| Crystal | System | Method | Remark | Initial-state O 1s core-level binding energy shift relative to the O average in the defect-free film [eV] | Initial-state O 1s core-level binding energy shift relative to the same atom in the defect-free structure [eV] |
|---|---|---|---|---|---|
| a-InGaZnO4 at a low density of 5.53 g/cm³ | O atom (bonded to 3 In; 2.79 Å from the defect) at an O vacancy holding one H (charge +1; as H on metal; the missing O was bonded to 1 In, 1 Ga and 1 Zn; nearest metals Zn at 1.9 Å, In at 2.1 Å, Ga at 2.7 Å, Zn at 3.4 Å and Zn at 3.4 Å) | DFT (r2SCAN) | not checked against measurements; a learned potential made the glass; includes a lasting rearrangement of the glass; without the cell's charged background, about 0.2 eV higher per unit of positive charge; with the core hole its sign may differ | 0.01 | 0.09 |